Computed values

| Compound | Symmetry | Case | Functional | Remark | Result |
|---|---|---|---|---|---|
| trigonal VTaHfC3 | P3m1, No. 156 | - | r2SCAN meta-GGA | - | density of states within about 0.2 eV of the Fermi energy 0.254 states/eV per atom |
| trigonal CdMnSeTe | P3m1, No. 156 | on the lattice of CdZnSeTe | GGA-PBEsol | doubtful: the average over energy may be far from the value at the Fermi level itself, and can even change the other way | density of states within about 0.2 eV of the Fermi energy 0.114 states/eV per atom; degree of spin polarisation around EF -36.78 % |
| hexagonal TaP (tantalum phosphide) | P-6m2, No. 187 | -1.2% biaxial strain in the (0001) plane | GGA-PBE | - | density of states within about 0.2 eV of the Fermi energy 0.137 states/eV per atom; energy difference ΔE with respect to the unstrained lattice 4.498 meV per atom; average in-plane stress (tensile positive) -3.710 GPa |
| SrTiSn2Si2 | Amm2 | - | GGA-PBE | - | density of states within about 0.2 eV of the Fermi energy 0.731 states/eV per atom |
| monoclinic Pt3NiGeSi3 | Pm, No. 6 | - | PW91 | - | density of states within about 0.2 eV of the Fermi energy 0.296 states/eV per atom |
| rhombohedral CdGeN2 (cadmium germanium nitride) | R3m, No. 160 | on the lattice of CdSiN2 | PBE+D3(BJ) | doubtful | density of states within about 0.2 eV of the Fermi energy 0.073 states/eV per atom |
| TaWS4 | - | 2D sheet, -1.5% uniaxial strain in its plane, at right angles to a shortest lattice vector | GGA-PBE | - | density of states within about 0.2 eV of the Fermi energy 0.417 states/eV per atom |
| rhombohedral Ni3In2PBr | R3m, No. 160 | +1% biaxial strain in the (0001) plane | r2SCAN meta-GGA | - | density of states within about 0.2 eV of the Fermi energy 0.421 states/eV per atom |
| monoclinic RuCoNi2 | C2/m, No. 12 | on the lattice of FeCoNi2 | GGA-PBEsol | - | density of states within about 0.2 eV of the Fermi energy 1.487 states/eV per atom; Fermi-surface average of vF 2.363 10⁵ m/s |
| orthorhombic TiTaMo4 | Amm2, No. 38 | - | rVV10 | - | density of states within about 0.2 eV of the Fermi energy 0.654 states/eV per atom |
| orthorhombic NbMo5 | Cmmm, No. 65 | -1% biaxial strain in the (001) plane | RPBE | - | density of states within about 0.2 eV of the Fermi energy 0.554 states/eV per atom |
| rhombohedral BiRuO3 | R3c, No. 161 | +3% biaxial strain in the (0001) plane | r2SCAN meta-GGA | - | density of states within about 0.2 eV of the Fermi energy 0.606 states/eV per atom; energy difference ΔE with respect to the unstrained lattice 23.04 meV per atom; average in-plane stress (tensile positive) 10.37 GPa |
| cubic Zr4CN3 | Pm-3m, No. 221 | +2.4% biaxial strain in the (001) plane, other dimensions held | GGA-PBEsol | - | density of states within about 0.2 eV of the Fermi energy 0.303 states/eV per atom; energy difference ΔE with respect to the unstrained lattice 27.01 meV per atom; average in-plane stress (tensile positive) 14.02 GPa |
| AuCuSn2 | P-3m1 | +3% uniaxial strain along [1-100] | DFT-LDA | - | density of states within about 0.2 eV of the Fermi energy 0.324 states/eV per atom |
| trigonal AgSb2AlTe5 | P3m1, No. 156 | - | DFT-LDA | - | density of states within about 0.2 eV of the Fermi energy 0.206 states/eV per atom |
| anti-CdI2-type dititanium oxide | P-3m1, No. 164 | at 2 GPa | LAK | - | density of states within about 0.2 eV of the Fermi energy 0.315 states/eV per atom; Fermi-surface average of vF 4.195 10⁵ m/s |
| tetragonal BaMnPSb | I4/mmm, No. 139 | - | GGA-PBE | doubtful | density of states within about 0.2 eV of the Fermi energy 0.298 states/eV per atom |
| orthorhombic CoPtSi2 | Pmc21, No. 26 | +0.75% biaxial strain in the (001) plane | vdW-DF-cx | - | density of states within about 0.2 eV of the Fermi energy 0.212 states/eV per atom |
| monoclinic Fe3CoPt4 | C2/m, No. 12 | +1% uniaxial strain along [001] | r2SCAN meta-GGA | - | density of states within about 0.2 eV of the Fermi energy 0.495 states/eV per atom; degree of spin polarisation around EF -42.60 %; highest spin magnetic moment among all atomic sites 3.317 μB |
| tetragonal CuBiOTe | P4/nmm, No. 129 | +0.5% biaxial strain in the (001) plane | GGA-PBE | doubtful | density of states within about 0.2 eV of the Fermi energy 0.092 states/eV per atom |
| TaC | P-6m2 | on the lattice of TaN | optB88-vdW | - | density of states within about 0.2 eV of the Fermi energy 0.743 states/eV per atom; Fermi-surface average of vF 4.065 10⁵ m/s |
| ZrTi3Si2Ge2 | Pm | +1.6% biaxial strain in the (010) plane | LAK | - | density of states within about 0.2 eV of the Fermi energy 0.395 states/eV per atom |
| tetragonal Co2Cu | I4/mcm, No. 140 | - | PW91 | - | density of states within about 0.2 eV of the Fermi energy 1.087 states/eV per atom; degree of spin polarisation around EF -70.52 %; highest spin magnetic moment among all atomic sites 1.685 μB |
| Pt3Ni3Sn2 | P-4m2 | -1.6% uniaxial strain along [110] | vdW-DF-cx | doubtful | density of states within about 0.2 eV of the Fermi energy 0.393 states/eV per atom |